Simulation summary

InAu₂Sb (Pm, monoclinic) / r²SCAN+D3(BJ) (remark: doubtful: it includes the strain energy of another functional's geometry) / formation energy: -0.13 eV per atom
CaCdGe (P4/nmm, tetragonal) / LDA (remark: doubtful: it includes the strain energy of another functional's geometry) / formation energy: -0.49 eV per atom
Au2AgAl (R-3m) / MACE-MPA-0 (machine-learned potential) / formation energy: -0.19 eV per atom
LaAgOS (Cmme) / LDA / formation energy: -2.19 eV per atom